Computed values

* Ag3Cu5 (P2/m), +3% biaxial strain in the (001) plane, other dimensions held: LDA (remark: doubtful: the k-mesh, or the interpolation on it, may be too coarse) DOS near EF (about ±0.2 eV) 0.311 states/eV per atom
* BiSSn (C2/m), at a pressure of 6 GPa: TM DOS near EF (about ±0.2 eV) 0.217 states/eV per atom
* CrIr4 (I4/m): WC DOS near EF (about ±0.2 eV) 0.937 states/eV per atom
* B2Fe2Ni (P4/mbm): r2SCAN DOS near EF (about ±0.2 eV) 0.479 states/eV per atom, spin polarization around the Fermi energy -28.82 %, maximum spin magnetic moment on a single atom 2.339 Bohr magnetons